Task: estimate the transition-state theory on r2SCAN+rVV10 result for the reaction Si-O + H2O → Si-OH + H-O of one molecule with one Si-O bond in organosilicate glass (SiCOH) with CH2 as a quarter of its bridges (modelled as Si32C16O48H32) (at one 1.63 Å bond picked for a low transition state, with the attacked Si bonded to 4 O, and the leaving O to 2 Si at an angle of 134° to the bond) (remark: not checked against measurements; the glass is a bond-switching model; no tunnelling or back reaction).
Answer: log10 of the prefactor in s⁻¹ (including the zero-point term, 25 °C) 12.5, log10 of the rate constant in s⁻¹ (once the molecule is beside the bond, 400 °C) 1.3, log10 of the rate per bond in s⁻¹ (in equilibrium with the gas at 1 bar, 400 °C) -1.1, log10 of the prefactor in s⁻¹ (including the zero-point term, 400 °C) 11.5, log10 of the rate constant in s⁻¹ (once the molecule is beside the bond, 900 °C) 5.3 and log10 of the rate per bond in s⁻¹ (in equilibrium with the gas at 1 bar, 900 °C) 1.6

Task: estimate the HSE06-D3(BJ) on r2SCAN+rVV10 geometries result for single-layer GaSe capped with an antiparallel HfSe2 monolayer in the AbbA CbA arrangement (stacking sequence read from the bottom up, capital letters denote anions, lattice-matched by strain) (remark: not checked against measurements).
Answer: electrostatic potential step (vacuum above minus below) -17.8 mV

Q: What does optB88-vdW//r2SCAN+rVV10 give for the reaction MoCl5 → MoCl4* + Cl* at a full inhibitor layer of CF3C2H4SH (bound by CF3C2H4SH + OH* → C3H4SF3* + H2O; 2.7 per nm²), less one molecule per cell, on a-Al2O3 with an OH site density of 7.2 sites/nm² (1.11 nm² supercell) (remark: not checked against measurements; a product has no bond to the surface, and might desorb; one patch of a glass that a learned potential made; other bonds change too; the slab has a lower form)?
A: The reaction energy (from the separated reactants to the adsorbed products) is -2.33 eV.

Task: estimate the rev-vdW-DF2 result for NH2 on the mixed nickel/silicon-terminated NiSi (111) surface.
Answer: net Bader charge on the adsorbate -0.72 e, work function change on adsorption (one adsorbate per 1.16 nm²) -0.39 eV and highest harmonic wavenumber of the adsorbate 3549 cm-1

Q: What does r2SCAN give for the jump of one host Si atom into a neighboring Si vacancy in WSi2 (I4/mmm, No. 139) (jump distance 2.63 Å, fractional displacement (-0.5, -0.5, -0.17)) (remark: not checked against measurements)?
A: The energy barrier is 0.68 eV.

Q: What does r2SCAN+rVV10 give for a freestanding (001)-oriented ZrO2 thin film 6 cation layers thick, cut from the ferroelectric orthorhombic Pca2_1 phase (polar axis c, each side gains 1 HCl for every 27 Å² cell, face names follow the film's polarization when cut) (remark: not checked against measurements; the film left that phase as it relaxed, and what it became depends on the search)?
A: The mean bond length of O bound to 4 cations (at the polarization's positive face) is 2.21 Å, the mean Bader charge of O bound to 4 cations (at the polarization's positive face) is -1.35 e, the mean bond length of OH bound to 2 cations (at the polarization's positive face) is 2.13 Å and the mean Bader charge of OH bound to 2 cations (at the polarization's positive face) is -0.67 e.

Task: estimate the r2SCAN+rVV10 result for Hf0.5Zr0.5O2 (polar orthorhombic Pca2₁) doped with Lu on 6.25% of the cation sublattice and charge-balanced by vacancies on 1.56% of O sites ((111) film, equibiaxial strain +2%, one SQS realization, cell contents Hf15Zr15Lu2O63).
Answer: effective coordination number of Lu 6.3, mean bond length of Lu 2.230 Å, effective coordination number of Hf 6.6, mean bond length of Hf 2.141 Å, effective coordination number of Zr 6.5 and mean bond length of Zr 2.149 Å

Q: What does detailed balance with unit sticking on rev-vdW-DF2 give for Si-terminated IrSi(011) slab (axes b < a < c) carrying adsorbed CH3NCCH2 (remark: this method missed its lab check on binding energies)?
A: The log10 of the desorption rate constant in s⁻¹ (200 °C) is -8.2, the log10 of the desorption rate constant in s⁻¹ (300 °C) is -3.5 and the log10 of the desorption rate constant in s⁻¹ (400 °C) is -0.2.